Simulation summary

| Crystal | System | Functional | Remark | Piezoelectrically stiffened longitudinal sound velocity along the c axis [km/s] |
|---|---|---|---|---|
| wurtzite Al0.67Sc0.33N with Ca on 6.25% of the cation sites and compensating vacancies on 2.08% of the N sites | stress-free, one quasi-random Al29Sc16Ca3N47 cell | hybrid DFT (HSE06) | - | 8.63 |
| ZnO (wurtzite) | (0001) epitaxial film, in-plane biaxial strain +2% | DFT (LDA) | not checked against measurements | 6.18 |